Simulation summary

crystal  system  theory  remark  result
H-terminated Si(110) (except at the reaction site)  reaction GeH3SiH3(g) → GeH2SiH3* + H* (dissociative adsorption) at two bonded surface atoms (bare Si and bare Si), 1.25 nm² cell  rev-vdW-DF2//r2SCAN+rVV10  not checked against measurements  adsorption energy before reaction (negative if bound) -0.55 eV; reaction energy (from the separated reactants to the product) -2.38 eV
a-SiO₂ with 4.1 surface OH sites per nm²  etch step (*O)2SiF2 + COF2(g) → (*O)SiF3 + *OCOF (COF2 breaking the Si-O back bond; once the site has reacted with 1 HF), at the Si that starts bonded to F at 1.57, F at 1.58, O at 1.59 and O at 1.61 Å, whose 1.61 Å bond breaks, 1.45 nm² cell  r2SCAN+rVV10  not checked against measurements; one patch of a glass that a learned potential made; one site of one small amorphous model; the surface is metastable, as it has a lower form  adsorption energy before reaction (negative if bound) -0.57 eV; reaction energy (from the separated reactants to the product) -0.60 eV; reaction energy (from the separated reactants to the product, at the best site found) -0.89 eV